Calculations on MoW (Ama2, no. 40) with r²SCAN yield a density of states within about 0.2 eV of the Fermi level of 0.367 states/eV per atom.

With GGA-PBE, we obtain for HfZrCN (R3m) a density of states within about 0.2 eV of the Fermi level of 0.234 states/eV per atom and a mean Fermi velocity of 8.676 10⁵ m/s.

Calculations on In<sub>2</sub>KCP (P4mm, no. 99) (biaxial ε<sub>∥</sub> = -2.25%, (110) plane) with r²SCAN (remark: doubtful) yield a density of states within about 0.2 eV of the Fermi level of 0.091 states/eV per atom.

Calculations on Co<sub>6</sub>TaTi (P4/mmm, no. 123) with GGA-PBE yield a density of states within about 0.2 eV of the Fermi level of 1.051 states/eV per atom.